* zinc-blende SiGe (F-43m), Ga on Si's site next to Ga on Si's site, an ordered alloy, charge -1, spin 1/2, about C2v symmetry, nucleus: Si with 4 Ge at 2.39 to 2.41 Å, 4.58 Å from the atom with the most spin, mean of 4 alike: DFT-HSE06 (remark: the cell is far too small for this state; the isotropic part lacks core polarization) Si-29 contact hyperfine constant 3.20 MHz, anisotropic HF interaction constant b for ²⁹Si (defined by A∥ = a + 2b) -0.86 MHz
* zinc-blende gallium(III) phosphide (F-43m, No. 216), defect pair of tellurium incorporated on the phosphorus sublattice and a gallium monovacancy, charge -1, spin 1/2, about Cs symmetry, nucleus: Ga with 4 P at 2.35 to 2.38 Å, 2.35 Å from the atom with the most spin: DFT-HSE06 Voronoi spin population of the atom 0.006 electrons, s contribution to the site's PAW-sphere spin magnetisation -0.003 electrons, p contribution to the site's PAW-sphere spin magnetisation -0.005 electrons, d-projected spin magnetization within the atom's PAW sphere 0.010 electrons
* Al–F scission step Al(CH3CH(CH2)CH3)2F* → Al(CH3CH(CH2)CH3)2* + F* on the Al-terminated D023 ZrAl3(110) slab: optB88-vdW//rev-vdW-DF2 (remark: this method puts whole depositions too far uphill) surface reaction energy ΔE, each adsorbate in its own cell 0.19 eV
* HfZrO4 (Pc), Al on Hf's site next to Ti on Hf's site, polar orthorhombic phase, Hf and Zr in alternate (001) planes, charge -2, spin 1/2, about C1 symmetry, nucleus: O with 2 Zr at 2.09 to 2.22 Å, 1 Al at 2.10 Å and 1 Ti at 2.12 Å, 2.12 Å from the atom with the most spin: DFT-HSE06 isotropic ¹⁷O hyperfine constant A_iso 2.42 MHz, ¹⁷O anisotropic hfi parameter (A∥ − a)/2 -2.10 MHz, Voronoi spin population of the atom 0.016 electrons, p contribution to the site's PAW-sphere spin magnetisation 0.002 electrons
* amorphous In-Ga-Zn oxide (In:Ga:Zn = 1:1:2), O atom (bonded to 1 In, 1 Ga and 2 Zn; 2.56 Å from the defect) at an O vacancy with one H 4.3 Å away (charge -1; as H on metal; the missing O was bonded to 2 In and 2 Zn; the metals nearest to the vacant site are In at 1.7 Å, Zn at 1.9 Å, Zn at 2.0 Å, Zn at 2.6 Å and Zn at 3.3 Å): DFT-r2SCAN (remark: such values missed their lab check; a learned potential made the glass; it may ionize in a larger cell; metals trap two of the electrons, and in HSE06 such forms are almost never as stable as charge +1; includes a lasting rearrangement of the glass) ¹⁷O quadrupole coupling C_Q (eQV_zz/h) 2.18 MHz, EFG tensor asymmetry 0.27
* amorphous In-Ga-Zn-O (In:Ga:Zn = 1:3:6), Zn atom (bonded to 4 O; 2.47 Å from the defect) at an O vacancy (charge +2; the missing O was bonded to 1 Ga and 2 Zn; nearest metals Zn at 1.8 Å, Ga at 2.4 Å, Zn at 2.5 Å, Zn at 2.7 Å and Ga at 2.8 Å): DFT-r2SCAN (remark: not checked against measurements; a learned potential made the glass; includes a lasting rearrangement of the glass; without the cell's charged background, about 0.2 eV higher per unit of positive charge; with the core hole its sign may differ) Zn 1s binding energy shift without final-state effects, relative to the Zn average in the defect-free film 0.31 eV, initial-state contribution to the Zn 1s binding energy shift, referenced to the same atom with no defect present 0.32 eV
* the reaction Mo((CH3)3CN)2(N(CH3)2)2* → Mo((CH3)3CN)2(CH3NCH2)(N(CH3)2)* + H* on Mo(321) precovered with 5.4 Al per nm², 1.67 nm² cell: optB88-vdW//rev-vdW-DF2 (remark: the same calculation in rev-vdW-DF2 missed its lab check on clean surfaces' barriers) energy barrier for the surface reaction from the adsorbed initial state 0.57 eV, transition-state level on the energy profile, with the gas-phase reactant as zero -2.46 eV
* bare MgO(100) surface, band of the Mg-N stretch of N bonded to two C and Mg (mixed with the skeletal bend at N bonded to two C and Mg; motion of the slab's own bonds; one mode per cell) at the reacting site after the step SiMe3(NMe2) → SiMe3* + NMe2*, 1.4 nm² surface cell: rev-vdW-DF2 (remark: the product may have lower forms) average length of the bonds undergoing the stretching vibration 2.077 Å
* theta-aluminium oxide, lanthanum hopping between interstitial positions, path: the lowest for long-range travel along one line, charge +3: DFT-HSE06 (remark: a rival form or path lies close; not checked against measurements) pressure derivative of the migration barrier, dE_m/dP 7.1 Å3, slope of migration energy vs. tensile biaxial strain in the (001) plane -118 meV/%, dE_m/dε (uniaxial stress ∥ [100], tensile ε > 0) -185 meV/%
* tantalum disilicide (TaSi2) (P6222, No. 180), palladium incorporated on the silicon sublattice: DFT-r2SCAN (remark: not checked against measurements) Pd impurity formation energy, referenced to bulk Pd and bulk Si 0.72 eV
* surface reaction OH(a) → H(a) + O(a) over Si-terminated Mo3Si(110) precovered by O at 17.7 per nm², supercell area of 1.35 nm²: harmonic transition-state theory on RPBE//rev-vdW-DF2 (remark: the surface itself rearranges; the layer rearranges into a lower form than its reference; the layer has a lower arrangement that the search missed; the barrier may be too high, as the path starts above the reactants' lowest state; counts from the reactant's rearranged layer; the top may be too high, as its layer is in a higher form than the reactant's; may include a further rebuilding of the surface; may be too fast, as any rise to the separated fragments isn't counted) log10 k_fwd (s⁻¹) at 200 °C -18.1, log10 k_fwd (s⁻¹) at 300 °C -12.8, log10 k_fwd (s⁻¹) at 400 °C -9.0
* Nb at the Σ11 (113)[1-10] symmetric tilt grain boundary of fcc Rh, 1 solute atom per 0.84 nm²: RPBE (remark: the same calculation in r2SCAN missed its lab check) segregation energy at the most stable site, relative to a substitutional site in bulk Rh (negative = favorable segregation) -0.04 eV
* monoclinic zirconium oxide, defect pair of lanthanum incorporated on the zirconium sublattice and tantalum incorporated on the zirconium sublattice, charge -1, spin 1/2, about C1 symmetry, nucleus: O with 1 Ta at 2.14 Å and 3 Zr at 2.17 to 2.26 Å, 2.14 Å from the atom with the most spin: DD-PBE0 on HSE06 geometries isotropic ¹⁷O hyperfine constant A_iso 1.12 MHz, ¹⁷O anisotropic hfi parameter (A∥ − a)/2 -3.34 MHz, eQV_zz/h at the ¹⁷O nucleus -1.05 MHz, Voronoi spin population of the atom 0.035 electrons
* RhAl (Pm-3m), Ru migration by the vacancy mechanism, starting from Ru on Al's site and a vacancy of Al, whose lowest pair has Ru moved to Rh's site, rich limits set by the pure elements or spontaneous vacancies, ignoring other compounds: DFT-r2SCAN (remark: this method missed its lab check; an upper bound; diffusion in real samples may be far faster) activation energy of diffusion with equilibrium vacancies, Rh-rich 2.04 eV, activation energy of diffusion with equilibrium vacancies, Al-rich 3.82 eV
* the gas-phase protolysis TaCp(CO)4 + HBr → TaBr(CO)4 + CpH: ωB97M-V//ωB97X-D3(BJ) (remark: this method missed its lab check on transition metals' reaction enthalpies) reaction enthalpy ΔHr (298 K) 90.4 kJ mol⁻¹, free enthalpy of reaction ΔrG at 100 °C and 1 bar 81.6 kJ mol⁻¹, free enthalpy of reaction ΔrG at 200 °C and 1 bar 79.2 kJ mol⁻¹, free enthalpy of reaction ΔrG at 300 °C and 1 bar 76.9 kJ mol⁻¹, free enthalpy of reaction ΔrG at 400 °C and 1 bar 74.7 kJ mol⁻¹
* fluorine-passivated Si(100)-2×1 surface with a single F on every dimer atom, surface Si atom (bonded to H and 3 Si; 1.5 Å below the adsorbate-free surface's top heavy atom) beside reacted SiH3(NiPr2) (split into C6H16FNSi (with F from the slab, with no bond to the surface) and H (on Si)), at a coverage of 0.85/nm²: r2SCAN ΔSCF on r2SCAN+rVV10 geometries (remark: its lab check passed, but had no case like this; other products may be lower; less sure, as electrons probably drifted into a level that the hole pulls down) Si 2p3/2 core-level binding energy (CLBE, from the surface's pre-adsorption vacuum level, aligned to one measured peak) 105.68 eV, ΔBE(Si 2p3/2) vs. the substrate peak 0.14 eV, final-state (screening) contribution to the Si 2p3/2 binding energy shift from the substrate line 0.33 eV
* rutile (titania), ruthenium incorporated on the titanium sublattice, M_tot = 1 μ_B at q = +3, M_tot = 2 μ_B at q = +2: DFT-HSE06 (remark: depends on the cell's size) configuration coordinate displacement ΔQ for the +3/+2 transition 2.00 amu^½ Å, maximum atomic displacement between charge states +3 and +2 0.11 Å
* aminated m-HfO2(001) (3.8 bridging NH2, 3.8 bridging OH per nm²) with adsorbed W(CO)6, coverage 0.95 per nm², reacted: WC6H2NO6 (with NH2 from the surface, on Hf): RPBE-D3//r2SCAN+rVV10 (remark: not checked against measurements; the surface is metastable, as it has a lower form; other products may be lower) energy change on reactive adsorption of the gas-phase molecule (negative if exothermic) -0.49 eV
* a-InGaZnO4 at a low density of 5.53 g/cm³, O atom (bonded to 2 In, 1 Ga and 1 Zn; 3.81 Å from the defect) at an O vacancy with one H 3.2 Å away (charge -1; as H on metal; the missing O was bonded to 3 In and 1 Ga; the metals nearest to the vacant site are Zn at 1.4 Å, In at 1.8 Å, In at 2.3 Å, Ga at 3.0 Å and Ga at 3.5 Å): HSE06 on r2SCAN geometries (remark: such values missed their lab check; a learned potential made the glass; metals trap two of the electrons, and in HSE06 such forms are almost never as stable as charge +1; includes a lasting rearrangement of the glass) ¹⁷O quadrupole coupling C_Q (eQV_zz/h) -1.96 MHz
* clean Si(001)-2×1, strained by +3.0% in its plane, neutral C atom on Si's site, cell area 2.51 nm²: HSE06-D3(BJ)//r2SCAN+rVV10 (remark: r2SCAN+rVV10 missed its lab check; a bare dimer is flat rather than buckled in some state; its electronic state is in doubt; on this stretched face a flat dimer may be lower) segregation energy from the ninth atomic layer to the top atomic layer (negative if favourable) -1.12 eV, segregation energy from the ninth atomic layer to the second atomic layer, negative if favorable -0.48 eV, segregation energy, ninth to third atomic layer between the dimer rows, negative values favorable 0.46 eV, E_seg (9th → 3rd atomic layer, beneath a dimer row), negative when favorable -0.73 eV, layer-9-to-layer-4 segregation energy at a between-row site, negative for favourable segregation 0.34 eV, surface segregation energy from the 9th to the 4th atomic layer (below a dimer row), negative if favored -0.93 eV
* ScAl (Pm-3m, No. 221), vacancy-mediated migration of molybdenum, starting from an Mo_Sc–V_Sc pair, whose minimum-energy arrangement puts Mo on the Al sublattice: optB86b-vdW on r2SCAN geometries (remark: not checked against measurements; the host rearranges differently round the pair and the lone vacancy) binding energy of the solute–vacancy pair (positive values mean binding) 0.61 eV
* Ti2CN (I41/amd), interstitial B, most stable site, B next to 1 N and 2 C and 1 Ti, B taken from α-rhombohedral B: RPBE on rescaled r2SCAN geometries (remark: not checked against measurements) solution energy without ZPE correction 3.26 eV
* Al8SbAs7 (F-43m), Sn on As's site, an ordered alloy, on the 24g site with 4 Al neighbours at a mean 2.47 Å: DFT-HSE06 (remark: not checked against measurements) full width at half maximum of the emission band at 300 K for electron capture at charge 0 0.31 eV
* aqueous reaction S(O)2(OH)(OOH) + H14Si9 (SMILES [SiH2]1[SiH]2[SiH2][SiH]3[SiH2][SiH]1[SiH2][SiH]3[SiH2]2) → H2SO4 + H14OSi9 (SMILES O[Si]12[SiH2][SiH]3[SiH2][SiH]([SiH2][SiH]1[SiH2]3)[SiH2]2), 1 mol dm⁻³ in pure water, undissociated forms, no explicit solvent: r2SCAN-D4/SMD//B3LYP-D4 (remark: checked against only a few measurements) free energy of reaction ΔGr (T = 25 °C) -406.1 kJ mol⁻¹